Relaxed structures from a DFT study of V on Si's site near the interface of SiO2 on the polar faces of 4H-SiC

They can include metastable forms and reference structures, such as a clean host or a free molecule. Learned potentials proposed many of the starting structures, and made any amorphous part.

A periodic cell (C182H16O126Si239V, charge +1), relaxed in HSE06:
564
Lattice="10.6704 11.089 0 -11.524 11.089 0 -0.8096 0.6209 25.9901" pbc="T T T"
C 4.059 4.631 0.514
C 3.632 15.72 0.512
C 3.168 7.624 0.634
C 2.739 18.711 0.637
C 0.97 5.299 0.732
C -4.943 6.862 0.713
C 6.125 6.854 0.712
C -2.825 9.027 0.711
C 8.269 9.073 0.709
C -3.56 12.129 0.741
C 7.536 12.147 0.743
C -6.592 12.717 0.659
C 4.507 12.724 0.661
C 0.548 16.378 0.725
C 1.885 2.38 0.773
C -1.083 3.052 0.803
C -1.912 6.067 0.814
C 0.183 8.286 0.815
C -5.793 9.814 0.791
C 5.301 9.824 0.791
C -8.781 10.56 0.772
C 2.317 10.56 0.772
C -0.671 11.195 0.777
C 10.422 11.204 0.782
C 1.461 13.466 0.772
C -1.504 14.126 0.796
C -4.496 14.965 0.787
C 6.605 14.982 0.789
C -2.3 17.102 0.757
C -0.243 19.38 0.814
Si 2.748 5.85 1.183
Si -7.898 13.978 1.248
Si 3.2 13.987 1.246
Si 2.333 16.939 1.183
Si -6.221 8.084 1.342
Si -4.064 10.319 1.282
Si 7.013 10.359 1.296
Si -5.795 16.188 1.317
Si 5.308 16.22 1.303
V -3.655 18.404 1.335
Si 0.607 3.58 1.399
Si -2.361 4.322 1.402
Si -0.227 6.583 1.448
Si -3.245 7.319 1.358
Si 4.855 8.106 1.355
Si 1.889 8.821 1.355
Si -1.118 9.494 1.388
Si -7.063 11.038 1.374
Si 4.026 11.052 1.376
Si 1.031 11.748 1.394
Si -10.06 11.752 1.397
Si -4.932 13.248 1.364
Si 6.164 13.274 1.365
Si 0.183 14.659 1.398
Si -2.789 15.366 1.4
Si -0.626 17.677 1.448
Si 1.477 19.909 1.357
Si -1.52 20.597 1.407
Si -1.891 12.439 1.509
Si 9.205 12.461 1.515
C 2.75 5.842 3.13
C 2.324 16.93 3.13
C -3.222 7.318 3.239
C -6.221 8.071 3.223
C 4.871 8.075 3.226
C 1.903 8.805 3.239
C -4.064 10.31 3.197
C 7.031 10.322 3.202
C -7.063 11.034 3.249
C -4.931 13.236 3.245
C 6.166 13.243 3.246
C -7.905 13.985 3.17
C 3.192 13.987 3.17
C -5.802 16.195 3.204
C 5.299 16.2 3.201
C -3.649 18.415 3.239
C 1.478 19.894 3.24
C 0.619 3.609 3.272
C -2.362 4.357 3.271
C -0.222 6.57 3.297
C -1.099 9.518 3.266
C 4.033 11.038 3.251
C -10.055 11.758 3.271
C 1.04 11.756 3.269
C -1.922 12.473 3.34
C 9.175 12.478 3.344
C 0.192 14.696 3.27
C -2.788 15.441 3.262
C -0.647 17.658 3.291
C -1.522 20.615 3.273
Si 2.34 4.125 3.83
Si 4.441 6.34 3.833
Si -4.506 8.569 3.841
Si 6.57 8.595 3.841
Si 1.915 15.214 3.829
Si 4.022 17.43 3.83
Si 0.211 1.898 3.932
Si -0.653 4.844 3.9
Si -3.661 5.595 3.861
Si 1.494 7.072 3.859
Si -1.518 7.802 3.895
Si -7.488 9.306 3.874
Si 3.596 9.313 3.878
Si 0.614 10.025 3.888
Si -2.373 10.745 3.907
Si 8.725 10.758 3.913
Si -5.354 11.512 3.87
Si 5.736 11.529 3.875
Si -8.338 12.266 3.867
Si 2.754 12.27 3.866
Si -0.217 12.981 3.929
Si -3.227 13.711 3.898
Si 7.87 13.726 3.9
Si -6.219 14.466 3.855
Si 4.88 14.479 3.852
Si -1.077 15.927 3.898
Si -4.095 16.657 3.857
Si 1.078 18.16 3.86
Si -1.917 18.902 3.9
Si 0.2 21.12 3.894
C 2.343 4.125 5.736
C -3.657 5.596 5.748
C 4.452 6.344 5.729
C 1.493 7.073 5.749
C -4.509 8.565 5.737
C 6.589 8.567 5.732
C -6.212 14.468 5.747
C 4.884 14.47 5.747
C 1.916 15.214 5.735
C -4.083 16.687 5.74
C 4.025 17.432 5.73
C 1.066 18.162 5.748
C 0.2 1.897 5.8
C -0.655 4.849 5.774
C -1.514 7.806 5.773
C -7.491 9.304 5.763
C 3.605 9.306 5.764
C 0.62 10.029 5.778
C -2.375 10.753 5.782
C 8.723 10.755 5.784
C -5.355 11.504 5.757
C 5.741 11.508 5.759
C -8.34 12.262 5.763
C 2.755 12.263 5.763
C -0.227 12.986 5.798
C -3.228 13.72 5.771
C 7.868 13.721 5.775
C -1.082 15.938 5.769
C -1.94 18.896 5.77
C 0.195 21.119 5.78
Si 0.64 3.63 6.386
Si -2.371 4.362 6.377
Si 2.76 5.843 6.387
Si -0.217 6.578 6.375
Si -3.234 7.327 6.365
Si -6.212 8.066 6.375
Si 4.88 8.067 6.374
Si 1.905 8.798 6.395
Si -1.088 9.53 6.403
Si -4.083 10.275 6.4
Si 7.013 10.282 6.401
Si -7.06 11.025 6.396
Si 4.034 11.028 6.397
Si -10.042 11.759 6.41
Si 1.054 11.756 6.408
Si -1.946 12.481 6.389
Si 9.151 12.487 6.392
Si -4.94 13.224 6.382
Si 6.157 13.229 6.384
Si -7.913 13.981 6.393
Si 3.186 13.982 6.392
Si 0.215 14.716 6.384
Si -2.795 15.447 6.375
Si -5.799 16.199 6.362
Si 5.302 16.201 6.364
Si 2.337 16.932 6.387
Si -0.64 17.664 6.375
Si -3.661 18.418 6.362
Si 1.482 19.887 6.395
Si -1.513 20.624 6.405
C -2.366 4.358 8.25
C -0.211 6.583 8.246
C -3.236 7.334 8.237
C -2.794 15.448 8.246
C -5.797 16.202 8.239
C 5.299 16.202 8.243
C -0.639 17.672 8.244
C -3.663 18.423 8.232
C 0.645 3.629 8.258
C 2.76 5.843 8.279
C -6.211 8.065 8.265
C 4.887 8.066 8.263
C -9.19 8.797 8.28
C 1.907 8.798 8.279
C -1.086 9.536 8.283
C -4.084 10.28 8.287
C 7.013 10.281 8.286
C -7.063 11.022 8.287
C 4.034 11.022 8.287
C -10.044 11.76 8.294
C 1.052 11.76 8.292
C -1.948 12.48 8.256
C 9.15 12.481 8.258
C -4.943 13.215 8.259
C 6.153 13.216 8.26
C -7.91 13.975 8.285
C 3.186 13.976 8.285
C 0.218 14.718 8.256
C 2.332 16.931 8.279
C -1.513 20.625 8.282
Si -1.935 6.116 8.825
Si -1.483 14.194 8.848
Si -4.533 14.947 8.835
Si 6.565 14.948 8.837
Si -2.361 17.205 8.823
Si -1.057 3.107 8.851
Si 1.053 5.347 8.913
Si -4.933 6.832 8.89
Si -7.907 7.566 8.918
Si 3.188 7.567 8.917
Si 0.198 8.301 8.903
Si -2.801 9.046 8.904
Si -5.789 9.784 8.924
Si 5.307 9.785 8.923
Si -8.765 10.523 8.918
Si 2.331 10.524 8.918
Si -11.761 11.268 8.91
Si -0.664 11.267 8.909
Si -3.65 12.007 8.917
Si 7.447 12.009 8.918
Si -6.642 12.741 8.942
Si 4.455 12.742 8.943
Si -9.614 13.491 8.927
Si 1.483 13.491 8.926
Si -7.49 15.698 8.918
Si 3.607 15.698 8.919
Si 0.627 16.435 8.912
Si -5.36 17.921 8.888
Si -0.228 19.39 8.902
Si -3.228 20.136 8.904
C -1.044 3.093 10.707
C -1.934 6.121 10.67
C -1.471 14.182 10.705
C -4.541 14.937 10.681
C 6.556 14.937 10.683
C -2.362 17.21 10.667
C 1.052 5.343 10.817
C -4.932 6.831 10.782
C -7.904 7.568 10.819
C 3.194 7.568 10.818
C 0.194 8.295 10.788
C -2.802 9.045 10.795
C -5.788 9.784 10.824
C 5.309 9.784 10.823
C -8.769 10.524 10.802
C 2.328 10.525 10.801
C -11.765 11.274 10.796
C -0.669 11.275 10.796
C -3.646 12.012 10.823
C 7.451 12.012 10.823
C -9.616 13.499 10.828
C 1.481 13.5 10.827
C -7.485 15.698 10.82
C 3.611 15.698 10.821
C 0.625 16.432 10.816
C -5.358 17.92 10.78
C -0.233 19.384 10.787
C -3.229 20.134 10.793
C -6.644 12.739 10.866
C 4.453 12.74 10.866
Si -2.365 4.355 11.09
Si -2.792 15.443 11.089
Si -5.326 5.093 11.387
Si -0.258 6.561 11.396
Si -3.215 7.299 11.386
Si -9.2 8.799 11.417
Si 1.897 8.799 11.417
Si -1.084 9.543 11.393
Si -4.078 10.28 11.439
Si 7.019 10.28 11.438
Si -10.052 11.765 11.407
Si 1.045 11.765 11.406
Si -4.919 13.254 11.449
Si 6.178 13.254 11.45
Si -5.752 16.182 11.386
Si -0.685 17.65 11.395
Si -3.642 18.388 11.385
Si -1.511 20.632 11.393
Si -1.51 1.426 11.453
Si 0.603 3.622 11.457
Si 2.765 5.844 11.452
Si -6.196 8.061 11.463
Si 4.901 8.061 11.462
Si -7.075 10.998 11.48
Si 4.021 10.999 11.48
Si -1.938 12.515 11.452
Si -7.923 13.991 11.5
Si 3.173 13.991 11.499
Si 0.176 14.711 11.455
Si 2.338 16.933 11.452
C -2.358 4.337 12.812
C -2.785 15.427 12.81
C -5.28 5.081 13.263
C -0.286 6.531 13.293
C -3.197 7.268 13.278
C -9.22 8.795 13.289
C 1.877 8.796 13.288
C -1.082 9.557 13.259
C -4.078 10.28 13.324
C 7.019 10.28 13.323
C -10.049 11.767 13.261
C 1.048 11.767 13.259
C -5.706 16.17 13.262
C -0.713 17.62 13.292
C -3.624 18.357 13.276
C -1.508 20.646 13.259
C -1.515 1.452 13.425
C 0.563 3.626 13.406
C 2.784 5.858 13.353
C -6.179 8.055 13.402
C 4.919 8.055 13.4
C -7.078 10.98 13.4
C 4.019 10.98 13.4
C -1.942 12.541 13.424
C -4.903 13.267 13.377
C 6.194 13.267 13.378
C 0.136 14.715 13.404
C 2.357 16.947 13.353
C -7.942 14.011 13.458
C 3.154 14.011 13.458
Si -0.905 4.792 13.841
Si -3.459 5.436 13.787
Si -1.502 7.814 13.841
Si -1.331 15.881 13.839
Si -3.886 16.525 13.786
Si -1.929 18.902 13.84
Si -2.742 2.881 13.87
Si -6.543 6.298 13.917
Si 4.555 6.298 13.916
Si 1.421 7.071 13.89
Si -10.48 10.046 13.879
Si 0.617 10.046 13.878
Si -2.369 10.774 13.925
Si 8.728 10.774 13.924
Si -3.169 13.97 13.868
Si 0.993 18.16 13.89
Si 0.223 1.873 13.989
Si 2.245 4.197 14.038
Si -4.433 8.526 13.956
Si 6.663 8.526 13.955
Si -7.543 9.214 14.031
Si 3.554 9.214 14.03
Si -5.355 11.519 13.963
Si 5.742 11.519 13.962
Si -8.364 12.236 13.958
Si 2.733 12.236 13.958
Si -0.204 12.962 13.987
Si -6.176 14.504 13.956
Si 4.921 14.504 13.956
Si 1.818 15.286 14.037
C -2.378 4.406 15.127
C -2.805 15.496 15.126
H 1.265 7.139 15.337
H 0.833 18.23 15.337
O -6.306 6.161 15.544
O 4.792 6.161 15.544
O -1.558 7.943 15.47
O -10.429 10.214 15.522
O 0.668 10.214 15.521
O -1.986 19.032 15.469
O 0.424 1.656 15.648
O -4.105 8.561 15.585
O 6.992 8.561 15.583
O -7.775 8.938 15.647
O 3.324 8.936 15.646
O -2.362 10.511 15.554
O 8.735 10.511 15.553
O -5.462 11.537 15.578
O 5.638 11.534 15.578
O -8.575 12.117 15.587
O 2.522 12.117 15.586
O -0.003 12.746 15.646
O -6.012 14.719 15.585
O 5.084 14.719 15.585
O 1.988 4.486 15.653
O 1.56 15.575 15.652
Si -2.61 9.002 16.12
Si -3.037 20.091 16.118
H -2.396 4.447 16.212
Si -9.998 11.632 16.213
Si 1.098 11.633 16.21
H -2.822 15.536 16.211
Si -6.343 16.003 16.512
Si 4.754 16.003 16.513
H -0.704 1.765 17.088
Si 2.396 5.135 17.089
O 2.438 6.75 17.084
Si -8.028 8.246 17.107
Si 3.069 8.246 17.106
Si -5.31 11.84 17.143
Si 5.788 11.841 17.141
H -1.132 12.857 17.083
Si 1.968 16.226 17.087
O 2.01 17.84 17.082
O -4.079 12.864 17.326
O 7.019 12.865 17.326
O -7.649 15.659 17.396
O 3.446 15.66 17.396
O -4.834 5.277 17.648
O -5.26 16.366 17.649
O -2.347 8.944 17.687
O -6.642 12.553 17.741
O 4.455 12.556 17.735
O -2.776 20.035 17.686
O -6.573 8.19 17.793
O 4.524 8.191 17.794
O -9.878 11.493 17.813
O 1.215 11.493 17.811
O -1.084 1.55 17.948
O -5.039 10.408 17.859
O 6.056 10.41 17.862
O -1.51 12.642 17.944
O -9.026 9.096 18.058
O 2.07 9.096 18.054
O 1.505 4.591 18.325
O 1.077 15.681 18.323
Si -2.921 13.248 18.382
Si 8.176 13.249 18.383
O -2.388 3.781 18.512
O -2.817 14.87 18.509
Si -5.527 9.071 18.635
Si 5.568 9.072 18.636
O -2.154 6.482 18.714
O -2.585 17.571 18.705
Si -2.714 7.989 18.932
Si -9.623 10.321 18.931
Si 1.468 10.32 18.925
Si -3.142 19.078 18.928
O -4.324 8.073 19.036
O -4.751 19.166 19.04
Si -6.978 13.308 19.138
Si 4.118 13.311 19.132
Si -5.23 5.041 19.242
Si -5.657 16.129 19.242
O -8.539 13.694 19.275
O 2.556 13.692 19.268
O -6.052 14.577 19.413
O 5.043 14.579 19.412
Si -2.412 5.075 19.486
Si -2.84 16.165 19.48
Si 1.881 3.711 19.646
Si 1.455 14.8 19.642
H -6.279 5.94 19.714
O 0.063 10.021 19.652
H -6.705 17.028 19.714
O -0.361 21.115 19.656
O -3.348 12.552 19.78
O 7.746 12.551 19.781
O -6.236 9.558 19.988
O 4.859 9.557 19.991
O -3.888 5.23 20.129
O 2.504 10.662 20.145
O -4.314 16.321 20.128
O 0.525 3.013 20.187
O -8.589 10.658 20.153
O 0.099 14.103 20.186
O -2.058 8.6 20.261
O -6.569 12.255 20.284
O 4.529 12.255 20.275
O -2.48 19.684 20.257
O -1.749 15.945 20.645
O -1.325 4.85 20.653
Si -7.041 10.767 20.663
Si 4.049 10.77 20.654
Si -1.01 9.692 20.811
Si -1.437 20.779 20.808
O 2.435 4.654 20.875
O 2.012 15.74 20.871
Si -0.518 3.598 21.29
O -1.847 10.98 21.317
O 9.239 10.971 21.318
Si -2.847 12.256 21.279
Si 8.247 12.253 21.277
Si -0.945 14.693 21.284
O -1.552 2.455 21.741
O -1.98 13.553 21.737
O 1.063 6.697 21.766
O 0.652 17.793 21.757
O -0.237 9.013 22.066
O -0.67 20.1 22.068
Si 1.655 5.241 22.172
O -6.578 10.683 22.217
O 4.501 10.692 22.211
O -4.171 12.031 22.209
O 6.922 12.026 22.21
Si 1.236 16.333 22.167
O 0.412 4.218 22.487
O -0.018 15.32 22.482
Si 0.2 7.637 22.758
Si -0.214 18.726 22.75
Si 5.612 11.532 23.047
Si -5.47 11.525 23.06
O -1.115 6.793 23.226
O -1.528 17.864 23.207
O 2.536 5.49 23.512
O 2.108 16.577 23.51
O -6.298 12.649 23.848
O 4.802 12.648 23.86
O 1.157 7.924 24.043
O 0.719 19.011 24.049
O -2.263 4.464 24.13
O -2.674 15.53 24.118
O -7.393 14.786 24.249
O 3.702 14.788 24.244
O -1.34 2.033 24.344
O -6.022 5.994 24.327
O -7.164 8.184 24.287
O -4.422 8.243 24.304
O 3.946 8.205 24.284
O 6.146 10.621 24.269
O -4.926 10.65 24.294
O -1.762 13.104 24.335
O -6.45 17.083 24.332
O -4.819 19.31 24.348
O -8.716 10.118 24.354
O 2.393 10.125 24.357
O -2.381 10.364 24.359
O -11.1 11.245 24.358
O 0.004 11.237 24.354
O -8.899 12.674 24.386
O 2.199 12.677 24.387
O -2.815 21.466 24.369
Si -1.501 5.879 24.491
Si -1.886 16.928 24.458
Si -7.85 16.254 24.615
Si 3.254 16.261 24.613
Si -5.781 7.514 24.836
Si 5.31 7.514 24.821
Si -8.658 8.563 24.776
Si 2.44 8.571 24.773
Si -3.783 9.67 24.846
Si 7.307 9.688 24.83
Si -7.441 13.285 24.762
Si 3.654 13.293 24.765
Si -9.597 11.323 24.92
Si 1.501 11.326 24.921
Si -1.461 11.613 24.905
Si 9.635 11.635 24.911
Si -2.299 3.127 25.07
Si -2.721 14.191 25.062
O -0.095 5.665 25.313
O -0.499 16.74 25.308
O -2.536 6.766 25.374
O -4.077 13.229 25.357
O 7.023 13.228 25.361
O -2.922 17.82 25.358
H 0.995 3.008 25.669
H -0.648 8.862 25.711
H -6.631 10.447 25.688
H 4.459 10.458 25.69
H 0.57 14.095 25.669
H -5.28 15.57 25.683
H 5.824 15.589 25.685
H -1.069 19.961 25.71
